formula & symmetry & system & method & remark & highest optical phonon frequency at Γ [1/cm] \\
\hline
SrPt$_2$Zn$_3$ & P6/mmm & under +3.38% shear between [11$\bar{2}$0] and [1$\bar{1}$00] & PET-MAD-S 1.6 (machine-learned potential) & without LO-TO splitting & 228 \\
Sb$_4$O$_2$S$_2$TeSe & Cm & - & rVV10 & without LO-TO splitting & 540 \\
Y$_2$ScPt$_6$Pd$_3$ & C2/m & (010) biaxial strain, ε = +1.5% & DFT-r2SCAN & without LO-TO splitting & 204 \\
AuAlS$_2$ & C2/c & (001) biaxial strain, ε = -0.75% & DFT-PBEsol & without LO-TO splitting & 454 \\
SnSi$_4$O$_9$ & C2 & - & MACE-MPA-0 (machine-learned potential) & without LO-TO splitting & 1043 \\
NaRuF6 & R-3, rhombohedral & - & DFT-PBEsol & doubtful: it relaxed to a cell whose proportions differ from the given one's by over 8%; without LO-TO splitting & 652 \\
V6Pd2CuAu & Amm2 & -1% uniaxial strain along [001] & SevenNet-0 (machine-learned potential) & without LO-TO splitting & 328 \\
PbSnZn$_2$Te$_4$ & C2/m & - & DFT-HSE06 & without LO-TO splitting & 129 \\
In6GaAlP8 & R3m & - & PET-OMAD-S (machine-learned potential) & without LO-TO splitting & 427 \\
LiYC & F-43m & - & PET-OMAD-S+D3(BJ) (machine-learned potential) & without LO-TO splitting & 439 \\
NbAu$_2$ & P6/mmm & - & PBEsol+SOC & without LO-TO splitting & 179 \\
Ge$_3$Si$_2$C & P3m1 & biaxially strained by +1% in the (10$\bar{1}$0) plane, cell otherwise fixed & DFT-r2SCAN & without LO-TO splitting & 734 \\
Sr$_2$PtAu$_3$ & R$\bar{3}$m & - & MACE-MPA-0 (machine-learned potential) & without LO-TO splitting & 147 \\
Ti$_{10}$CdIn & C2/m & uniaxial [100] strain of -3% & DFT-HSE06 & without LO-TO splitting & 287 \\
Hf2PdAu & Fm-3m & - & HSE12s & without LO-TO splitting & 123 \\
Sc2YN3 & Immm & - & PET-OMAD-S (machine-learned potential) & without LO-TO splitting & 552 \\